The etch step *Al + *OH + HF(g) + NH3(g) → *Al-F + H2O(g) + NH3(g) (HF turning OH into H2O, with NH3 as the proton's relay) on AlN(10-10) with coadsorbed OH (one on each surface Al) and H (one on each surface N) (supercell cross-section 0.93 nm²) was studied in r2SCAN+rVV10 (remark: the surface is metastable, as it has a lower form), where its ZPE correction to the coadsorption energy of both molecules before reaction equals 0.16 eV and its ΔZPE of reaction (isolated reactants to isolated products) equals 0.01 eV.

The etch step (*Ge)GeH2F + HF(g) + H2O(g) → *GeH + GeH2F2(g) + H2O(g) (HF breaking the last Ge-Ge back bond, with H2O as the proton's relay) on (111)-oriented germanium in which every top surface atom carries one H atom (supercell cross-section 1.25 nm²) was studied in r2SCAN+rVV10, where its ZPE correction to the coadsorption energy of both molecules before reaction equals 0.16 eV and its ΔZPE of reaction (isolated reactants to isolated products) equals 0.00 eV.

Within r2SCAN+rVV10, the etch step (*O)3Si(CH3) + HF(g) + NH3(g) → (*O)2SiF(CH3) + *OH + NH3(g) (HF breaking the Si-O back bond, with NH3 as the proton's relay) on α-cristobalite SiO2(101) with 4.9 × 10¹⁴ Si-CH3 cm⁻² (supercell cross-section 1.63 nm²) is found to have a ZPE correction to the coadsorption energy of both molecules before reaction of 0.16 eV and a ΔZPE of reaction (isolated reactants to isolated products) of 0.11 eV.

The etch step (*N)2(*NH)SiF + HF(g) + HF(g) → (*N)(*NH)SiF2 + *NH + HF(g) (HF breaking the Si-N back bond (to *N), with a second HF as the proton's relay) on (0001)-oriented β-Si3N4 capped with F and NH at respective areal densities of 6.0 and 6.0 per nm² (supercell cross-section 1.50 nm²) was studied in r2SCAN+rVV10, where its ZPE correction to the coadsorption energy of both molecules before reaction equals 0.16 eV.